Calculated properties

Q: What does r2SCAN meta-GGA give for YMgPdCu (F-43m, cubic)?
A: The average volume per atom is 19 Å3/atom.